Computed values

According to LDA, Sn4S6TeSe in P3m1 (remark: doubtful: it includes the strain energy of another functional's geometry) has a mixing energy relative to Sn2S3Se and Sn2S3Te in the P-3m1 structure of 2.844 meV/atom.
According to MACE-MPA-0 (machine-learned potential), Hf4Sn2Bi3Sb3 in Fmm2 has an enthalpy of formation of -0.20 eV per atom.